Computed values

Within AK13, Cd3Zn2SeTe4 [Cm] is found to have a theoretical band gap of 1.76 eV.

Within r²SCAN+D3(BJ), a two-dimensional structure of HfSSe [C2/m] (5 layers) is found to have a theoretical band gap of 0.98 eV.

The (010) surface of Ag2SnSe2Te [Cmc21] (3.8 Å film) was studied in HSE06 hybrid DFT, where its theoretical band gap equals 1.76 eV.

A sheet of NbMoSe2Te2 [Cm] (1 layer) was studied in DFT-LDA, where its theoretical band gap equals 0.00 eV.